Mg1 Pd2 Pt2 (space group Immm) by r2SCAN => near-Fermi-level density of states (DOS, window half-width ≈ 0.4 eV) 0.881 states/eV per atom
Li1 N1 O1 Pb1 (space group R3m) by B1WC => theoretical band gap Eg 0.72 eV
H2 Se1 Sr2 (space group I4/mmm) by SCAN => volume per atom 20.2 Å^3/atom
Au2 Cu1 Sn1 (space group R3m), under biaxial strain of -1% in the (10-10) plane by SevenNet-0 (machine-learned potential) => lowest zone-centre optic mode frequency (negative when imaginary) 56.57 1/cm